[r2SCAN] BaSrAg2P2 in P-3m1: formation energy = -0.9 eV/atom
[r2SCAN] Zn₄TeSSe₂ in Cm, -1.2% uniaxial deformation along [010]: energy relative to the unstrained cell = 0.930 meV/atom, uniaxial stress, positive in tension = -1.003 GPa
[r²SCAN+D3(BJ)] ZrSn3S8 in Cm: lattice constant a = 24.55 Å, lattice constant b = 3.656 Å, lattice constant c = 6.371 Å, density = 4.223 g/cm³, mean distance to the nearest neighbour = 2.561 Å, β of the conventional cell = 104.5 °
[PET-OMat-S (machine-learned potential)] Ta2CrSi2C5 in P3m1: shear modulus (Hill average) = 68.65 GPa, Young's modulus (Hill average) = 183.5 GPa, elastic constant C11 = 313.3 GPa, elastic constant C12 = 110.3 GPa, elastic constant C13 = 119.4 GPa, elastic constant C33 = 362.1 GPa
[AM05] Mn₂Rh₃Sb in P-3m1: density of states within about 0.2 eV of the Fermi level = 0.602 states/eV per atom, spin polarisation near the Fermi level = -6.34 %, largest spin moment on one atom = 3.699 μB
[LDA] Fe₃N₈ in R-3m, uud state: largest spin moment on one atom = 1.034 μB, energy relative to the parallel start = 45.59 meV per Fe atom
[HSE06] ZrSn₂PtS₈ in P3m1: theoretical band gap = 1.4 eV
[PET-MAD-S 1.6 (machine-learned potential)] TiIrRhGa in I-4m2: bulk modulus = 203 GPa
[PBEsol] InGaS₃ in P6₃/mmc: volume = 21 Å³/atom
[HISS] MgVF₆ in C2/m, ordered, space group C2/m, 56% unlike pairs: net magnetic moment = 0.1 μB/atom
[HSE06] Ge3Si3C2 in Pm, +1.5% biaxial strain in the (001) plane: theoretical band gap = 0.0 eV
[r²SCAN+rVV10] SiBi₄Se₇ in P-3m1, biaxially strained by -4.5% in the (0001) plane: volume = 26 Å³/atom
[r2SCAN] FeNi₂Au in R-3m, biaxially strained by +1.5% in the (0001) plane: lattice constant a = 2.752 Å, lattice constant c = 24.22 Å, density = 11.61 g/cm³, mean distance to the nearest neighbour = 2.492 Å, shortest distance from Au to its first shell of neighbours = 2.731 Å, longest distance from Au to its first shell of neighbours = 2.752 Å
[LDA] CdInPS in R3m: volume = 24 Å³/atom
[r2SCAN] Sb₃SeS in Cmcm (remark: doubtful: it includes the strain energy of another functional's geometry): formation energy = 0.1 eV/atom
[AM05] La₂S₂HF in P-6m2: theoretical band gap = 1.8 eV
[HSE06] Co₂WGe₃ in P-4m2: theoretical band gap = 0.0 eV
[r2SCAN] Fe₂Ir₅ in Immm (remark: not the ground state): density of states within about 0.2 eV of the Fermi level = 0.886 states/eV per atom, spin polarisation near the Fermi level = 3.37 %, largest spin moment on one atom = 2.953 μB
[HSE06+D3(BJ)] C6H2F4 in P21/c, at 4 GPa: theoretical band gap = 4.7 eV
[HSE06] SrEu4Mg in P4/mmm: lowest optical phonon at the zone centre (negative if imaginary) = 30.10 cm⁻¹
[HSE06] Sr2IrCd2 in C2/m: volume = 29 Å³/atom
[r2SCAN] ZnGd3O in R-3m, on the lattice of MgGd3O: net magnetic moment = 0.0 μB/atom
[PET-MAD-S 1.6 (machine-learned potential)] HfTaZr in Imma: elastic Debye temperature = 229.2 K
[rSCAN] Ti4IrRh3As4 in P-43m: mean electron effective mass = 0.62 m_e